{"formula": "Co2Pd5AuNi6", "sg": "C2, #5", "xc": "HSE06", "remark": "doubtful: it includes the strain energy of another functional's geometry", "ΔH_mix relative to CoPd3Ni3 (Imm2) and CoAu3Ni3 (Imm2) [meV per atom]": -18.35}
{"formula": "Co2PdAu5Ni6", "sg": "C2, #5", "xc": "r2SCAN", "remark": "doubtful: it includes the strain energy of another functional's geometry", "ΔH_mix relative to CoPd3Ni3 (Imm2) and CoAu3Ni3 (Imm2) [meV per atom]": -5.187}